Simulation summary

Crystal  Symmetry  Case  Method  Remark  Result
(010)-oriented orthorhombic Si$_{2}$N$_{2}$O surface  Cmc2$_{1}$  11.1 Å thin film  DFT (LDA)  -  electron affinity χ 3.6 eV
(110)-oriented zinc-blende MgSe surface  F$\bar{4}$3m  10.5 Å thin film  PBE+D3(BJ)+SOC  -  electron affinity χ 3.4 eV
trigonal Si$_{2}$CGe  P3m1  Ga$_\text{Si}$ (3-fold site), substitution level 1/18  PW91  -  average DOS within approximately ±0.4 eV of the Fermi level 0.159 states/eV per atom
(11$\bar{2}$0)-oriented hexagonal ScAlN$_{2}$ surface  P$\bar{6}$m2  3.5 Å thin film  PET-MAD-S 1.6 (machine-learned potential)  -  surface energy γ 1.5 J m-2
trigonal Se  -  Vac$_\text{Se}^{×}$, 27-atom supercell, referenced to the pure elements  DFT-PBE  doubtful: it relaxed to a cell whose proportions differ from the given one's by over 8%  E$_{form}$ 1.2 eV
(100)-oriented tetragonal ZrLi surface  P4/nmm  4.5 Å thin film  DFT-PBE  doubtful: it includes the strain energy of another functional's geometry  surface energy γ 1.2 J m-2
rock-salt TiN  Fm-3m  Cl substituting for N, 1 in 16  DFT-PBEsol  doubtful: it includes the strain energy of another functional's geometry  substitution energy E$_{sub}$ 4.0 eV
K3PtO2  P42/mnm  (100) surface, 9.4 Å film  rev-vdW-DF2  -  average DOS within approximately ±0.2 eV of the Fermi level 1.452 states/eV per atom
trigonal TaVN$_{2}$  P3  Va$_\text{V}^{×}$ (site 2 of 3), 36-atom simulation cell  DFT-r2SCAN  -  average DOS within approximately ±0.4 eV of the Fermi level 0.273 states/eV per atom
tetragonal SrNi$_{2}$Ge$_{2}$  I4/mmm  -  optB88-vdW  -  average DOS within approximately ±0.2 eV of the Fermi level 0.629 states/eV per atom
orthorhombic TiTa$_{3}$Mo$_{4}$  Cmm2  -  WC  doubtful: it includes the strain energy of another functional's geometry  ΔE$_{f}$ -0.1 eV/atom
YSc4AlInN7  Cm  -  DFT-PBE  -  hole conductivity effective mass (directional harmonic mean) 0.460 m₀
Pt4SeS7  P3m1  -  PBE+D3(BJ)  doubtful  modulus of rigidity (Hill average) 46.61 GPa; Hill Young's modulus E$_{H}$ 111.2 GPa; single-crystal elastic constant C11 225.0 GPa; single-crystal elastic constant C12 65.40 GPa; single-crystal elastic constant C13 33.70 GPa; single-crystal elastic constant C33 37.03 GPa
TiNbCuAl5  P4/mmm  -  optB88-vdW  -  average DOS within approximately ±0.4 eV of the Fermi level 0.708 states/eV per atom
WMo  Cmmm  (010) surface, 4.5 Å film  DFT-PBE  -  E$_{vac}$ − E$_{F}$ 4.5 eV
Nb2WMoS8  Pmm2  -  r2SCAN+rVV10  -  average DOS within approximately ±0.4 eV of the Fermi level 0.366 states/eV per atom